{"compound": "BaAlGaB₂O₇", "space_group": "#146", "system": "+2.4% uniaxial strain along [11-20], other dimensions held", "method": "DFT (PBEsol)", "softest optical mode frequency at q = 0 (negative if unstable) [cm-1]": 39.52, "average high-frequency dielectric constant": 2.621, "n_avg (long-wavelength limit, mean over directions)": 1.619}